compound & space group & system & method & remark & result \\
\hline
O4TiV & #44 & - & hybrid DFT (HSE06) & - & largest spin moment on one atom 0.858 μB \\
Mo3Ta3W2 & #166 & Sc on the Ta site, sublattice concentration 1/12 & r2SCAN+rVV10+SOC & - & density of states within about 0.4 eV of the Fermi level 0.617 states/eV per atom \\
(100) Se4SnTa2 surface & #44 & 8.5 Å thick & DFT (r2SCAN) & - & surface energy 0.83 J/m2 \\
MoS2TaTe2 & #6 & two-dimensional (2D) nanosheet, 3L & r2SCAN+rVV10 & - & cleavage energy 0.49 J/m2 \\
(001) Ca2MnN3 surface & #2 & 5.8 Å thick & DFT (r2SCAN) & - & net magnetic moment 0.17 μB/atom \\
SnSi4C & Imm2 & - & PET-MAD-S 1.6 (machine-learned potential) & - & lowest optical phonon at the zone centre (negative if imaginary) 116.2 cm⁻¹ \\
C3OSc8 & #166 & W on the Sc site (next to 3 C), sublattice concentration 1/16 & r2SCAN+SOC & doubtful: it includes the strain energy of another functional's geometry & substitution energy 0.88 eV \\
(100) GaNbO6Sr2 surface & #87 & 8.3 Å thick & hybrid DFT (HSE06) & - & ionization energy 6.79 eV \\
Mo6TaW5 & #71 & - & EAM (force field) & without LO-TO splitting & highest zone-center phonon frequency 252 cm-1 \\
AgNO3 (silver(I) nitrate) & #18 & - & hybrid DFT (HSE06) & - & calculated smallest direct gap 4.235 eV \\
(100) Rh2Y2Zn surface & #15 & 9.5 Å thick & optB88-vdW & doubtful: it includes the strain energy of another functional's geometry & surface energy 1.46 J/m2 \\
ZrTiO4 & I41md & (110) surface, 7.1 Å film & HSEsol & doubtful: it includes the strain energy of another functional's geometry & surface energy 1.14 J/m2 \\
Ga5P3As2 & Imm2 & (100) surface, 7.8 Å film & hybrid DFT (HSE06) & - & mean distance to the nearest neighbour 2.359 Å; distance between the film's outermost nuclei 6.529 Å; shortest distance between two atoms 2.328 Å \\
AuNi3Sb4Sr2 & #21 & As on the Sb site (site 1 of 3), sublattice concentration 1/12 & PET-OMat-S (machine-learned potential) & - & substitution energy -0.13 eV \\
Ge2S3Se & #8 & - & PET-OMat-S+D3(BJ) (machine-learned potential) & - & bulk modulus 16 GPa \\
C2FeSc & #129 & - & DFT (r2SCAN) & - & lattice constant a 3.322 Å; lattice constant c 7.489 Å; density 5.015 g/cm³; mean distance to the nearest neighbour 1.771 Å; shortest distance between two atoms 1.386 Å \\
GeS2 (germanium(IV) sulfide) & #137 & Ru on the Ge site, sublattice concentration 1/8 & r2SCAN+D3(BJ) & - & substitution energy 1.56 eV \\
AlAtSe & #12 & neutral At interstitial, 36-atom host supercell & DFT (LDA) & - & net spin moment of the cell 1 μB; largest spin moment on one atom 0.352 μB \\
Cs2KInCl6 & Fm-3m & Cd substituting for In, 1 in 4 & r2SCAN+rVV10 & - & calculated widest gap near the Fermi level 4.237 eV; calculated gap between filled and empty levels 0.000 eV \\
(110) Fe3ScTi2 surface & #123 & 12.5 Å thick & DFT (r2SCAN) & doubtful & surface energy 1.91 J/m2 \\
AgCl6CuTl2 & #139 & Pb on the Tl site, sublattice concentration 1/8 & DFT-PBEsol & doubtful & substitution energy -0.62 eV \\
Nb3V2W3 & Cmmm & - & r2SCAN+SOC & - & calculated band gap 0.00 eV \\
SnMoSe3Te & Pm & sheet, 1 layer & hybrid DFT (HSE06) & doubtful & work function 5.60 eV \\
FeOCl-type zirconium nitride chloride & - & two-dimensional (2D) nanosheet, 2L & r2SCAN+D3(BJ) & - & ionization energy 6.76 eV \\
NbPt6Ni2 & - & (100) film, about 11 Å thick (on the ordered crystal's own axes), with Ir for the outermost Pt & DFT-PBEsol & - & density of states within about 0.2 eV of the Fermi level 1.141 states/eV per atom \\
BiIn2IrO8 & #65 & neutral vacant O site (next to 1 Bi and 2 In), 24-atom host supercell & DFT-PBEsol & not the ground state; doubtful: the moment doesn't fit the electron count, so bands are partly filled on this k-mesh & density of states within about 0.4 eV of the Fermi level 0.364 states/eV per atom; spin polarisation near the Fermi level -2.63 %; net spin moment of the cell 2.484 μB; largest spin moment on one atom 0.544 μB \\
V2O3 (vanadium(III) oxide) & #148 & (11-20) surface plane, 7.2 Å thick & DFT (r2SCAN) & doubtful & electron affinity 4.20 eV \\
LaMn2NSi & #63 & Bi on the Mn site, sublattice concentration 1/12 & DFT-PBEsol & not the ground state; doubtful & density of states within about 0.4 eV of the Fermi level 0.683 states/eV per atom; spin polarisation near the Fermi level -2.14 %; net spin moment of the cell 1.861 μB; largest spin moment on one atom 2.188 μB \\
NdO2 (neodymium dioxide) & #12 & (010) surface plane, 4.0 Å thick & DFT-PBEsol & - & calculated band gap 0.16 eV \\
Co2Cr2Ta3V & #107 & - & DFT-PBEsol & - & transverse speed of sound in a polycrystal 2.339 km/s; elastic Debye temperature 329.8 K \\
Pt2SiY & #62 & - & DFT (r2SCAN) & - & density of states within about 0.4 eV of the Fermi level 0.350 states/eV per atom \\
(100) FeTi4 surface & #87 & 14.1 Å thick & DFT (r2SCAN) & - & density of states within about 0.2 eV of the Fermi level 1.081 states/eV per atom \\